SiAsS (P1̄), free-standing 2D crystal, thickness of 2 layers | rev-vdW-DF2 | electron affinity 4.0 eV
In₆TeS₃Se₂ (Cm), free-standing 2D crystal, layer number N = 1 | LDA (remark: doubtful) | electron affinity 4.7 eV
KAg2PSe4 (I-42m), (100) surface, 10.3 Å film | HSE06 | electron affinity 3.3 eV
Tl₂RbF₇(100) slab (Cmmm), 3.4 Å thick film | r²SCAN | electron affinity 6.6 eV
PbKF₂Br(100) slab (Cmcm), 11.9 Å thick film | HISS | electron affinity 1.9 eV
Zr₆PS₉Te₂, free-standing 2D crystal, far configuration | AM05 | electron affinity 4.9 eV
Bi₂ScS₄Cl(010) slab (C2/m), 5.9 Å thick film | PBEsol | electron affinity 4.8 eV
TiTe₄(110) slab (P4/mcc), 9.1 Å thick film | PBEsol | electron affinity 4.4 eV